gaseous HfCpMe2⁻, singlet, anion of: (cyclopentadienyl)dimethylhafnium by B2GP-PLYP-D3(BJ)//ωB97X-D3(BJ) => ΔE_elec(triplet − singlet) 0.40 eV
gaseous TeOBr⁻, singlet, anion of: bromooxotellurium by PBE0-D3(BJ)//ωB97X-D3(BJ) (remark: a ground state's spin is unsure) => ΔE_elec(triplet − singlet) 0.00 eV
gaseous ZrCl(NH2)2⁻, singlet, anion of: diamidochlorozirconium by PBE0-D3(BJ)//ωB97X-D3(BJ) => ΔE_elec(triplet − singlet) 0.25 eV
gaseous Rh(CNMe)⁻, singlet, anion of: (methyl isocyanide)rhodium by ωB97M-V//ωB97X-D3(BJ) => ΔE_elec(triplet − singlet) 0.55 eV